DFT results

Compound	Symmetry	System	Functional	Remark	Result
Al3Zr	I4/mmm	interstitial N next to a vacancy of Al, vacancy on the 4c Al site, D023 structure	RPBE	not checked against measurements	formation energy relative to that of N's most stable site (extreme Al-rich limit, where a native defect costs no energy) 1.68 eV; formation energy relative to that of N's most stable site (extreme Zr-rich limit, where a native defect costs no energy) 0.14 eV; formation energy relative to that of N's most stable site (chemical potentials midway between their two extremes) 0.54 eV
Ta2Si	I4/mcm	interstitial N next to a vacancy of Ta	RPBE	not checked against measurements	formation energy relative to that of N's most stable site (extreme Ta-rich limit, where a native defect costs no energy) 3.53 eV; formation energy relative to that of N's most stable site (extreme Si-rich limit, where a native defect costs no energy) 1.13 eV; formation energy relative to that of N's most stable site (chemical potentials midway between their two extremes) 2.09 eV
tantalum trialuminide (Al3Ta)	I4/mmm, no. 139	nitrogen-vacancy pair (N_i–V_Al), vacancy at the 2b Wyckoff position of Al, Strukturbericht D0_22	RPBE	not checked against measurements	formation energy relative to that of N's most stable site (extreme Al-rich limit, where a native defect costs no energy) 1.95 eV; formation energy relative to that of N's most stable site (extreme Ta-rich limit, where a native defect costs no energy) 0.04 eV; formation energy relative to that of N's most stable site (chemical potentials midway between their two extremes) 0.61 eV
Al4Ca	I4/mmm, no. 139	nitrogen-vacancy pair (N_i–V_Al), vacancy on the 4e Al site, in a hole beside the vacant site	RPBE	not checked against measurements	formation energy relative to that of N's most stable site (extreme Al-rich limit, where a native defect costs no energy) 0.55 eV; formation energy relative to that of N's most stable site (extreme Ca-rich limit, where a native defect costs no energy) 0.00 eV; formation energy relative to that of N's most stable site (chemical potentials midway between their two extremes) 0.23 eV